When an O atom (bonded to 2 In and 1 Ga; 3.11 Å from the defect) at an O vacancy (charge +2; the missing O was bonded to 2 In and 1 Zn; nearest metals Zn at 2.0 Å, In at 2.0 Å, In at 2.6 Å, Ga at 3.1 Å and Ga at 3.2 Å) in amorphous InGaZnO$_4$ cooled from the melt at 270 K/ps is calculated with LAK on r²SCAN geometries (remark: such values missed their lab check; a learned potential made the glass), the quadrupole coupling C_Q of ¹⁷O is 4.67 MHz.